When LiZnGaAs2 (No. 24) is calculated with r2SCAN+rVV10, the calculated min. direct gap is 0.96 eV.